We ran rev-vdW-DF2 on CoF_ads → Co_ads + F_ads on the (0001) surface of cobalt and found that its stretched Co-F bond length in the TS geometry (bond breaking) is 2.34 angstrom, its ν‡ (magnitude of the imaginary frequency, fixed slab) is 133 cm^-1, its net Bader charge of the adsorbate at the transition state is -0.47 e and its ZPE correction to the forward barrier is -0.02 eV.